[r²SCAN+rVV10] a single Ir adatom at an A step (with a square microfacet) of Ag(111) (remark: the adatom is metastable, as it's lower once it enters or rearranges the surface): distance to the nearest Ag atom (at the step's foot) = 2.62 Å, Bader charge (at the step's foot) = -0.39 e, magnitude of its Hirshfeld spin moment (at the step's foot) = 0.47 μB